| crystal | space group | theory | remark | formation energy [eV/atom] | experimental value |
|---|---|---|---|---|---|
| Re₂S₃Te | P3m1 | PBE+D3(BJ) | - | -0.3 | - |
| Ru₂Ga | P6₃/mmc | MACE-MPA-0 (machine-learned potential) | - | 0.0 | - |
| InB₅N₃P₃ | P3m1 | DFT (LDA) | doubtful: it includes the strain energy of another functional's geometry | 0.3 | - |
| WHfSi2O8 | Pm | DFT (r2SCAN) | doubtful: it includes the strain energy of another functional's geometry | -2.7 | - |
| rock-salt VC | Fm-3m | rSCAN | - | -0.6 | formation enthalpy -0.523 eV/atom (cubic face-centered) |
| TiMoC₂ | Pmm2 | DFT (PBE) | doubtful: it includes the strain energy of another functional's geometry | -0.1 | - |
| Ti₃TaNb₂C₆ | P6̄m2 | PET-OMat-S (machine-learned potential) | - | 0.0 | - |
| Ti₄NbN₅ | R3̄m | PET-MAD-S 1.6 (machine-learned potential) | - | -1.8 | - |